Computed values

Formula	System	Functional	Remark	Transition-state Ru–C bond length for the bond being broken [Å]	Magnitude of the imaginary frequency at the transition state in the rigid-slab approximation [cm-1]	q_Bader(ads) at the TS [e]	ZPE correction to the forward barrier [eV]
the reaction Ru(dmbd)(CO)3* → Ru(dmbd)(CO)2* + CO* on Ru(10-15) precovered with 5.9 O per nm²	1.69 nm² cell, dmbd: 2,3-dimethylbutadiene	rev-vdW-DF2	the search may have missed a lower arrangement of the layer	2.50	100	-0.92	-0.02